Within r²SCAN, HfMg4N4 (P-3, no. 147) is found to have a volumetric mass density of 5.08 g/cm³, an energy above the convex hull of competing phases of 96 meV/atom and an E_coh per atom of 4.76 eV/atom.
Within r2SCAN+rVV10, Yb2La2Te5 (P21/m, no. 11) is found to have a volumetric mass density of 6.97 g/cm³, an energy above the convex hull of competing phases of 33 meV/atom, an E_coh per atom of 4.66 eV/atom and a density of states at the Fermi level of 0.40 per eV per atom.